Simulation summary

An N atom (bonded to N, and to Hf of the surface) of intact adsorbed N2 on clean monoclinic HfO<sub>2</sub>(001) surface (coverage 0.95 per nm²) was studied in r2SCAN ΔSCF on r2SCAN+rVV10 geometries (remark: its lab check passed, but had no case like this; the surface is metastable, as it has a lower form; less sure, as electrons probably drifted into a level that the hole pulls down), where its N 1s core ionization energy (relative to the vacuum level of the surface with no adsorbate, calibrated using one experimental peak) equals 408.50 eV. An O atom (bonded to 3 In and 1 Zn; 3.38 Å from the defect) at interstitial H (charge -1; as H on metal; nearest metals Ga at 1.6 Å, In at 2.0 Å, In at 3.1 Å, In at 3.3 Å and In at 3.4 Å) in amorphous InGaZnO_x (In/Ga/Zn molar ratio 4/1/1) was studied in LAK on r2SCAN geometries (remark: such values missed their lab check; a learned potential made the glass; usually not the lowest form at this charge; includes a lasting rearrangement of the glass), where its ¹⁷O C_Q equals -2.22 MHz. Within HSE06, a pair made of a magnesium-for-silicon substitution and carbon on the silicon site in 4H-SiC (space group P6<sub>3</sub>mc, #186) (4H polytype, charge +1, spin 3/2, on the hexagonal site of Si and the quasi-cubic site of Si, about Cs symmetry, nucleus: Si with 4 C at 1.87 to 1.88 Å, 1.87 Å from the atom with the most spin) is found to have a Voronoi spin population of the atom of 0.007 electrons, a s-orbital spin population in the atom's PAW sphere of -0.004 electrons, a site-projected net spin of p character (PAW sphere) of -0.009 electrons and a d-orbital spin population in the atom's PAW sphere of 0.010 electrons. A palladium-for-tin substitution in cassiterite (SnO<sub>2</sub>) (charge -1, spin 1/2, about C2h symmetry, nucleus: Sn with 6 O at 2.00 to 2.08 Å, 3.19 Å from the atom with the most spin, mean of 2 alike) was studied in PBEsol on HSE06 geometries (remark: the isotropic part lacks core polarization), where its a<sub>iso</sub>(¹¹⁹Sn) equals 58.1 MHz and its axial component b of the tin-119 hyperfine tensor (A∥ = A<sub>iso</sub> + 2b) equals -7.38 MHz. A surface Cu atom (bonded to 8 Cu, and to Si of the adsorbate; level with the adsorbate-free surface's top heavy atom; one of 2 alike) beside the adsorbed product of the step SiH2Cl2 → SiH2Cl* + Cl* on clean (100) surface of copper (coverage 0.99 per nm²) was studied in RPBE ΔSCF on r2SCAN+rVV10 geometries (remark: its lab check passed, but had no case like this; the product may have lower forms), where its Cu 2p3/2 binding energy (referenced to the Fermi level, calibrated to one measured line) equals 932.85 eV and its ΔE<sub>B</sub>(Cu 2p3/2) relative to the substrate line equals 0.04 eV. gaseous Fe(C8H7F3NOS)2(OtBu) (C8H7F3NOS has SMILES Cc1nc(C=C([O-])C(F)(F)F)sc1C) (from the crystal with space group P-1, 2 formula units per primitive cell) was studied in rev-vdW-DF2, where its smallest harmonic vibrational wavenumber ν̃_min equals 11 cm⁻¹. Within RPBE//r2SCAN+rVV10, the etch step (*NH)2(*O)SiF + HF(g) + H2O(g) → (*NH)2SiF2 + *OH + H2O(g) (HF breaking the Si-O back bond, with H2O as the proton's relay; NH in place of two of the site's O neighbours) on (101) surface of α-cristobalite SiO<sub>2</sub> with a single-silanol density of 4.9 nm⁻² (1.63 nm² cell) (remark: r2SCAN+rVV10 missed its lab check on barriers; a lower path may exist) is found to have an intrinsic activation barrier (referenced to the adsorbed reactants) of 2.36 eV, a transition-state energy relative to the separated reactants of 1.67 eV and a reverse barrier from the adsorbed products of 1.82 eV. the reaction Al(CH3CH(CH2)CH3)2* + ZrF4* → Al(CH3CH(CH2)CH3)2F* + ZrF3* on Al-terminated D023-ZrAl3(110) was studied in harmonic transition-state theory on RPBE//rev-vdW-DF2 (remark: the saddle has no imaginary mode on a rigid slab), where its log10 k<sub>fwd</sub> (s⁻¹ per site, unit coverages) at 200 °C equals 4.8, its log10 k<sub>fwd</sub> (s⁻¹ per site, unit coverages) at 300 °C equals 6.3, its log10 k<sub>fwd</sub> (s⁻¹ per site, unit coverages) at 400 °C equals 7.4 and its log10(k<sub>rev</sub>/s⁻¹) at 300 °C, per site at unit coverages equals 9.2. Within DLPNO-CCSD(T)/CBS//B3LYP-D4 plus ωB97M-V/SMD solvation, HF<sub>2</sub>⁻(aq) cleavage of the Si-B linkage in SiF<sub>3</sub>-BH<sub>3</sub>⁻, a cluster representing boron-doped silicon (3 further explicit waters, etchant at 1 mol/L, associative path) (remark: this method missed its lab check; the change with temperature is unreliable; continuum solvation is poor at so high a charge) is found to have a lg(k/s⁻¹) per bond from Eyring theory at 80 °C and c(etchant) = 1 mol/L of -5.1. adsorbed HI on Rh(111) (cyclopentadienyl precoverage 1.9 nm⁻²) (1.57 nm² cell) was studied in r2SCAN+rVV10//rev-vdW-DF2 (remark: the same calculation in rev-vdW-DF2 missed its lab check on clean surfaces; the slab's lower magnetic state isn't used), where its adsorption energy, with more negative values meaning stronger binding equals -0.75 eV. A cobalt-for-boron substitution in B1 N1 (space group F-43m, #216) (net spin 2 μB at charge 0 and 3 μB at charge -1) was studied in HISS, where its configuration coordinate displacement ΔQ for the 0/-1 transition equals 0.69 amu^½ Å and its ΔR<sub>max</sub> between charge states 0 and -1 equals 0.10 angstrom. Within LAK on r2SCAN geometries, an O atom (bonded to 2 In, 1 Ga and 1 Zn at 1.94 to 2.22 Å) in amorphous InGaZnO_x (In/Ga/Zn molar ratio 1/2/1) (defect-free, quenched sample 8) (remark: such values missed their lab check; a learned potential made the glass) is found to have a ¹⁷O C_Q of -2.01 MHz. Within HSE06 on r2SCAN geometries, an O atom (bonded to 3 In; to 4 In without the defect; 1.62 Å from the defect) at interstitial H (charge -1; as a hydroxyl; nearest metals In at 2.6 Å, In at 2.7 Å, In at 2.7 Å, In at 2.8 Å and In at 2.9 Å) in am-In<sub>2</sub>O<sub>3</sub> (remark: such values missed their lab check; a learned potential made the glass; it may ionize in a larger cell; metals trap two of the electrons, and in HSE06 such forms are almost never as stable as charge +1; includes a lasting rearrangement of the glass) is found to have a ¹⁷O C_Q of 3.96 MHz. an extra tungsten atom in porous organosilicate glass (SiCOH) with a 2:3 methyl-to-Si ratio (charge +1, mean over cells) was studied in DD-PBE0 on r2SCAN geometries (remark: not checked against measurements; the glass is a bond-switching model; a saddle is unconfirmed; an electronic state is unsure; a lower path may be missing), where its effective migration barrier over 10 Å, measured from the lowest site equals 2.66 eV. the gas-phase reaction Mo(CO)5 + SiF(OH)(OSiH3)2 → MoH(OSiF(OSiH3)2)(CO)5 (second reactant: a molecular model of a silanol beside a fluoride; surface modeled: silica) was studied in PBE0-D3(BJ)//ωB97X-D3(BJ) (remark: not checked against measurements; the path may end in a higher isomer of the product), where its ΔH of reaction at 298 K equals -7.0 kJ/mol. Within PBEsol on r2SCAN+rVV10 geometries, an unsupported (101) nanosheet comprising 6 cationic layers of t-ZrO<sub>2</sub> (P42/nmc) (indexed on a 3.6 × 3.6 × 5.2 Å cell, 1×2 cell, bare, doped with 1 Si for Zr per 91 Å² cell, dopants in the outermost cation layer) (remark: not checked against measurements) is found to have an E<sub>sol</sub> (α-cristobalite in, m-ZrO<sub>2</sub> out) of 0.601 eV per Si and a doping-induced change in the vacuum level difference (dopant-side surface minus opposite surface) of 0.40 eV.